Compound  Case  Theory  Remark  Relative energy vs. surface H [eV]
subsurface H_i beneath Al/Ru-terminated RuAl(110)  adsorbate density 10.5 H nm⁻² (8/cell), lowest-energy position of the weakest-bound atom for depths from 2.15 to 4.3 Å, remaining adsorbates on the surface  r²SCAN+rVV10 on rescaled rev-vdW-DF2 geometries  the same calculation in rev-vdW-DF2 missed its lab check on pure metals; the slab may have a lower magnetic state  0.93
subsurface H interstitial at the Si-terminated ZrSi2(021) surface  axes c < a < b, the most weakly bound atom of an adsorbed layer of 9.8 H atoms/nm² (6 per cell), with the others left on the surface, most stable site up to 2.58 Å deep  r²SCAN+rVV10 on rescaled rev-vdW-DF2 geometries  the same calculation in rev-vdW-DF2 missed its lab check on pure metals  0.97